Simulation summary

With r²SCAN, we obtain for In solute at the (112̄1)[11̄00] symmetrical tilt grain boundary in hcp Ru (solute coverage of one atom per 0.84 nm²) (remark: not checked against measurements; the host has moments that may be an artifact) a surface binding energy of the solute relative to a substitutional site in bulk Ru, negative for binding, for the site inherited from the cleaved boundary of -2.43 eV.